Computed values

## CSi3 in P3m1
DFT-PBEsol results
transverse acoustic velocity v_T in polycrystalline form: 4.452 km/s
θ_D from the mean sound velocity: 605.9 K

## ordered ScSb₀.₇₅P₀.₂₅ in Pm-3m
PET-OMAD-S (machine-learned potential) results
transverse acoustic velocity v_T in polycrystalline form: 2.747 km/s
θ_D from the mean sound velocity: 320.3 K

## RbYS₂ in R-3m, (0001) biaxial strain, ε = -0.8%
DFT-PBEsol results
transverse acoustic velocity v_T in polycrystalline form: 2.784 km/s
θ_D from the mean sound velocity: 310.0 K

## BeZnSe2 in R3m, +0.5% biaxial strain in the (0001) plane
DFT-PBEsol results
transverse acoustic velocity v_T in polycrystalline form: 2.752 km/s
θ_D from the mean sound velocity: 337.5 K

## K₄ZnAsP in R3m
PBE+D3 results
transverse acoustic velocity v_T in polycrystalline form: 1.858 km/s
θ_D from the mean sound velocity: 189.0 K

## Na8S3O in Pm-3m
DFT-PBE results
transverse acoustic velocity v_T in polycrystalline form: 2.914 km/s
θ_D from the mean sound velocity: 348.4 K

## Y4P3S in Pm-3m
PET-OMAD-S (machine-learned potential) results
transverse acoustic velocity v_T in polycrystalline form: 3.554 km/s
θ_D from the mean sound velocity: 421.9 K

## InAl₂BN₄ in P-42m
DFT-PBEsol results
transverse acoustic velocity v_T in polycrystalline form: 4.952 km/s
θ_D from the mean sound velocity: 755.7 K